DFT results

According to SevenNet-l3i5 (machine-learned potential), cubic Rb2RuBr6 [#225] has a longitudinal wave velocity of the polycrystalline aggregate of 2.055 km s⁻¹, a speed of sound (shear waves, polycrystal) of 1.077 km s⁻¹ and a Debye temperature from elastic constants of 110.5 K.
At the r2SCAN level, monoclinic GaAlSb2 [#11] shows a longitudinal wave velocity of the polycrystalline aggregate of 4.412 km s⁻¹, a speed of sound (shear waves, polycrystal) of 2.534 km s⁻¹ and a Debye temperature from elastic constants of 270.9 K.